First-principles data

BiPd3O6 [Cmmm] was studied in r2SCAN meta-GGA, where its Bi 6s partial density of states at the Fermi level per eV per Bi atom equals 0.032, its Bi 6p partial density of states at the Fermi level per eV per Bi atom equals 0.085, its Pd 4d partial density of states at the Fermi level per eV per Pd atom equals 0.39 and its O 2p partial density of states at the Fermi level per eV per O atom equals 0.15.
Within r2SCAN+rVV10, Ba3CmSe7 [Imm2] is found to have a Ba 5d partial density of states at the Fermi level per eV per Ba atom of 0.14, a Cm 6d PDOS at EF (states/eV/Cm atom) of 0.088, a Cm 5f PDOS at EF (states/eV/Cm atom) of 0.18 and a Se 4p partial density of states at the Fermi level per eV per Se atom of 0.68.
Within r2SCAN meta-GGA, La2Co4AlGe3 [P-4m2] is found to have a La 5d partial density of states at the Fermi level per eV per La atom of 0.63, a La 4f partial density of states at the Fermi level per eV per La atom of 0.093, a Co 3d partial density of states at the Fermi level per eV per Co atom of 0.82, an Al 3p partial density of states at the Fermi level per eV per Al atom of 0.46, a Ge 4s partial density of states at the Fermi level per eV per Ge atom of 0.028 and a Ge 4p partial density of states at the Fermi level per eV per Ge atom of 0.29.
Within r2SCAN meta-GGA, YAl2Si2 [P-3m1] is found to have an Y 4d partial density of states at the Fermi level per eV per Y atom of 0.70, an Al 3p partial density of states at the Fermi level per eV per Al atom of 0.13 and a Si 3p partial density of states at the Fermi level per eV per Si atom of 0.10.
Within r2SCAN meta-GGA, La6Ag2O [P21/c] is found to have a La 5d partial density of states at the Fermi level per eV per La atom of 0.97, a La 4f partial density of states at the Fermi level per eV per La atom of 0.097, an Ag 4d partial density of states at the Fermi level per eV per Ag atom of 0.055 and an O 2p partial density of states at the Fermi level per eV per O atom of 0.046.
LaIrAl11 [C2/m] was studied in r2SCAN meta-GGA, where its La 5d partial density of states at the Fermi level per eV per La atom equals 0.57, its La 4f partial density of states at the Fermi level per eV per La atom equals 0.16, its Ir 5d partial density of states at the Fermi level per eV per Ir atom equals 0.35 and its Al 3p partial density of states at the Fermi level per eV per Al atom equals 0.21.
Within r2SCAN meta-GGA, HfZrZn3 [Cmcm] is found to have a Hf 5d partial density of states at the Fermi level per eV per Hf atom of 1.25, a Zr 4d partial density of states at the Fermi level per eV per Zr atom of 1.48 and a Zn 3d partial density of states at the Fermi level per eV per Zn atom of 0.024.
Ca2RuIr3Ga4 [P-4m2] was studied in r2SCAN meta-GGA, where its Ca 3d partial density of states at the Fermi level per eV per Ca atom equals 0.15, its Ru 4d partial density of states at the Fermi level per eV per Ru atom equals 1.32, its Ir 5d partial density of states at the Fermi level per eV per Ir atom equals 0.45, its Ga 4s partial density of states at the Fermi level per eV per Ga atom equals 0.047 and its Ga 4p partial density of states at the Fermi level per eV per Ga atom equals 0.24.
BaLaIn [P4/nmm] was studied in r2SCAN meta-GGA, where its Ba 5d partial density of states at the Fermi level per eV per Ba atom equals 0.57, its La 5d partial density of states at the Fermi level per eV per La atom equals 0.73, its La 4f partial density of states at the Fermi level per eV per La atom equals 0.11, its In 5s partial density of states at the Fermi level per eV per In atom equals 0.024 and its In 5p partial density of states at the Fermi level per eV per In atom equals 0.66.
Within r2SCAN meta-GGA, YSc2MgCu4 [R-3m] is found to have an Y 4d partial density of states at the Fermi level per eV per Y atom of 0.79, a Sc 3d partial density of states at the Fermi level per eV per Sc atom of 1.05 and a Cu 3d partial density of states at the Fermi level per eV per Cu atom of 0.091.
Within r2SCAN meta-GGA, MgRh2Sb [P4/mmm] is found to have a Rh 4d partial density of states at the Fermi level per eV per Rh atom of 0.34, a Sb 5s partial density of states at the Fermi level per eV per Sb atom of 0.069 and a Sb 5p partial density of states at the Fermi level per eV per Sb atom of 0.24.
Rh4Pd2In2C [P4/mmm] was studied in r2SCAN meta-GGA, where its Rh 4d partial density of states at the Fermi level per eV per Rh atom equals 1.25, its Pd 4d partial density of states at the Fermi level per eV per Pd atom equals 0.57, its In 5s partial density of states at the Fermi level per eV per In atom equals 0.11, its In 5p partial density of states at the Fermi level per eV per In atom equals 0.10 and its C 2p partial density of states at the Fermi level per eV per C atom equals 0.11.
V4Ga3 [I4/mmm] was studied in r2SCAN meta-GGA, where its V 3d partial density of states at the Fermi level per eV per V atom equals 1.16, its Ga 4s partial density of states at the Fermi level per eV per Ga atom equals 0.035 and its Ga 4p partial density of states at the Fermi level per eV per Ga atom equals 0.13.
Within r2SCAN+rVV10, Sn3Te2Se [P-3m1] is found to have a Sn 5s partial density of states at the Fermi level per eV per Sn atom of 0.001, a Sn 5p partial density of states at the Fermi level per eV per Sn atom of 0.006, a Te 5s partial density of states at the Fermi level per eV per Te atom of 0.002, a Te 5p partial density of states at the Fermi level per eV per Te atom of 0.002 and a Se 4p partial density of states at the Fermi level per eV per Se atom of 0.002.
Within r2SCAN meta-GGA, Sc6Co2Ni [Immm] is found to have a Sc 3d partial density of states at the Fermi level per eV per Sc atom of 0.70, a Co 3d partial density of states at the Fermi level per eV per Co atom of 0.45 and a Ni 3d partial density of states at the Fermi level per eV per Ni atom of 0.23.
Within r2SCAN+rVV10, La4AsTe2S [P2/m] is found to have a La 5d partial density of states at the Fermi level per eV per La atom of 0.66, a La 4f partial density of states at the Fermi level per eV per La atom of 0.12, an As 4s partial density of states at the Fermi level per eV per As atom of 0.003, an As 4p partial density of states at the Fermi level per eV per As atom of 0.061, a Te 5s partial density of states at the Fermi level per eV per Te atom of 0.002 and a Te 5p partial density of states at the Fermi level per eV per Te atom of 0.070.